* fluorine interstitial in the subsurface region of W(110), 10.5 F/nm² adlayer (6 per cell), weakest-bound atom placed in its most stable position at most 2.15 Å beneath the surface, all others adsorbed: BEEF-vdW on rescaled rev-vdW-DF2 geometries (remark: the same calculation in rev-vdW-DF2 missed its lab check on pure metals) relative energy vs. surface F 5.18 eV
* δ-Ni2Si(100), Ni termination, with F in a subsurface interstitial site, with b < a < c, 9.6 F/nm² adsorbed layer (5 per cell), its most weakly bound atom at the lowest-energy site at depths up to 2.15 Å, the rest of the layer staying on the surface: rev-vdW-DF2 (remark: this method missed its lab check on pure metals; the layer reconstructs the surface, and other reconstructions may be lower; a whole plane shifted sideways, so it may depend on the slab's size; reference state: metastable, as a structure with another adatom moved lies lower) relative energy vs. surface F 2.46 eV
* Al-terminated γ-TiAl(110) slab with F in a subsurface interstitial position, indices of the four-atom cell, the most weakly bound atom of an adsorbed layer of 4.4 F atoms/nm² (3 per cell), with the others left on the surface, most stable site 2.15 to 5 Å deep: RPBE on rescaled rev-vdW-DF2 geometries (remark: the same calculation in rev-vdW-DF2 missed its lab check on pure metals) relative energy vs. surface F 2.78 eV
* subsurface interstitial F under the Si-terminated tetragonal WSi2(112) surface, the most weakly bound atom of an adsorbed layer of 4.8 F atoms/nm² (4 per cell), with the others left on the surface, most stable site up to 2.15 Å deep: BEEF-vdW on rescaled rev-vdW-DF2 geometries (remark: the same calculation in rev-vdW-DF2 missed its lab check on pure metals; a host atom moved far off its site) relative energy vs. surface F 4.21 eV
* subsurface interstitial F under the Cu(100) surface, the most weakly bound atom of an adsorbed layer of 10.2 F atoms/nm² (6 per cell), with the others left on the surface, most stable site 2.15 to 4.3 Å deep: RPBE on rescaled rev-vdW-DF2 geometries (remark: the same calculation in rev-vdW-DF2 missed its lab check on pure metals; a host atom moved far off its site; metastable, as a structure with a displaced host atom lies lower) relative energy vs. surface F 2.35 eV